r2SCAN+D3(BJ) run on ordered GaSe0.5S0.5 (space group R3m), free-standing 2D crystal, 2-layer-thick film (remark: doubtful) finished: electron affinity = 3.56 eV
AM05 run on AuSr4N2I (space group R-3m), point defect Te_I, sublattice concentration 1/4 (remark: doubtful: it includes the strain energy of another functional's geometry) finished: substitution energy = 1.54 eV
TASK run on CoSb2-type iridium pernitride, (001) surface plane, d_slab = 4.6 Å finished: work function = 3.72 eV
LDA run on BiNbO4 (bismuth niobate) (space group P-1), point defect S_O (site 6 of 8), sublattice concentration 1/16 (remark: doubtful: it includes the strain energy of another functional's geometry) finished: substitution energy = 3.79 eV
LDA run on A15 AlV3 finished: density of states within about 0.4 eV of the Fermi level = 1.500 states/eV per atom, largest spin moment on one atom = 0.000 μB
GGA-PBEsol run on Ga3MnLa3Ge2 (space group P-62m), (10-10) surface plane, d_slab = 12.4 Å (remark: not the ground state) finished: surface energy = 1.07 J/m2
HSE03 run on Ni5Pt2Mn3 (space group Pmmm), (110) surface plane, d_slab = 4.2 Å finished: calculated band gap = 0.00 eV
HISS run on GaZnSc2 (space group Fm-3m), (110) surface plane, d_slab = 11.7 Å finished: density of states within about 0.2 eV of the Fermi level = 0.605 states/eV per atom
r²SCAN run on ordered Ag2Te0.5Se2.5 (space group I4/m), (110) surface plane, d_slab = 18.5 Å finished: density of states within about 0.2 eV of the Fermi level = 0.488 states/eV per atom
r²SCAN run on Rb2PdAgF6 (space group I4/mmm) finished: density of states within about 0.4 eV of the Fermi level = 0.310 states/eV per atom
OFR2 run on In2Pd, (111) surface slab, approx. thickness 7 Å, Al instead of the outermost In finished: work function = 4.09 eV
r2SCAN+D3(BJ) run on MoTaS4 (space group P-6m2), point defect I_S (next to 3 Mo), sublattice concentration 1/16 finished: lattice constant a = 3.269 Å, mean distance from the doped site to its 3 nearest neighbours = 2.754 Å, change in volume per atom = 1.768 %
vdW-DF-cx run on PdPtTe3S, point defect Ni_Pt in a sheet, sublattice concentration 1/4 (remark: doubtful) finished: work function = 4.48 eV
LDA run on Hg2AgBSe4 (space group I-4), (100) surface plane, d_slab = 8.6 Å finished: electron affinity = 4.51 eV
r2SCAN+rVV10 run on PbSn5O8 (space group P-1) finished: volume = 16.7 Å³/atom
r2SCAN+D3(BJ)-ATM run on wurtzite InAs (space group P63mc), Au substituting for In, 1 in 18 (remark: doubtful) finished: substitution energy = 2.03 eV
r²SCAN run on Ga2Cd3GeO8 (space group Cm), neutral point defect Va_O (site 2 of 8), supercell size: 28 atoms finished: mean outward shift of the defect site's first shell of neighbours = 0.052 Å, largest shift of a host atom = 0.357 Å
r²SCAN run on K3H2GeNO3 (space group P-1), point defect In_Ge, sublattice concentration 1/4 finished: substitution energy = 3.85 eV
r2SCAN0 run on chalcopyrite-type zinc tin antimonide, point defect Si_Zn, sublattice concentration 1/8 finished: largest spin moment on one atom = 0.012 μB
r2SCAN+D3(BJ) run on RuI3 (ruthenium(III) iodide) (space group P-31m) finished: lattice constant a = 6.823 Å, lattice constant c = 6.512 Å, density = 6.095 g/cm³, mean distance to the nearest neighbour = 2.680 Å, mean spacing of the layers = 6.512 Å [experiment: RuI3 (hexagonal, P63/mcm): density = 6 g/cm³ (298 K)]
MS0 run on Co2Cu5 (space group Immm) finished: density of states within about 0.2 eV of the Fermi level = 0.363 states/eV per atom, spin polarisation near the Fermi level = -18.78 %, largest spin moment on one atom = 1.782 μB
r2SCANh run on wurtzite-stannite SnHgAg2S4 finished: calculated widest gap near the Fermi level = 1.012 eV, calculated gap between filled and empty levels = 1.012 eV [experiment: band gap = 1.32 eV (wurtzite-stannite)]
rSCAN run on AgSc3CdMg (space group I4/mmm) finished: calculated band gap = 0.00 eV
HSE run on PdSr2 (space group Pnma), (001) surface plane, d_slab = 9.6 Å finished: calculated band gap = 0.00 eV
GGA-PBEsol run on GaAlSb2 (space group I-42d), (110) surface, 4.3 Å film finished: surface energy = 0.51 J/m2
r²SCAN run on CoVSi (space group Pnma), (001) surface plane, d_slab = 13.5 Å finished: mean distance to the nearest neighbour = 2.314 Å, distance between the film's outermost nuclei = 12.10 Å, shortest distance between two atoms = 2.220 Å
r2SCAN+D3(BJ) run on GeS2 (germanium disulfide) (space group P4_2/nmc), point defect Li_Ge, sublattice concentration 1/8 (remark: doubtful) finished: extinction coefficient at 589 nm = 0.197, extinction coefficient at 193 nm = 1.867
GGA-PBEsol run on Pt2PuSi2 (space group P4/nmm) (remark: not the ground state) finished: magnetic moment = 1.06 μB/atom
HISS run on Sr2MgBi2 (space group Cmc21), (110) surface, 18.8 Å film finished: ionization potential = 3.35 eV
HSE run on MgK2H4 (space group I4/mmm), (001) surface plane, d_slab = 6.7 Å finished: distance between the film's outermost nuclei = 3.989 Å, shortest distance between two atoms = 1.995 Å
OFR2 run on NiTi2 (space group Cmcm), (110) surface plane, d_slab = 8.5 Å (remark: doubtful: it includes the strain energy of another functional's geometry) finished: surface energy = 2.25 J/m2
LDA run on AlAuTa2 (space group P4/mmm), (110) surface plane, d_slab = 6.0 Å finished: density of states within about 0.2 eV of the Fermi level = 0.976 states/eV per atom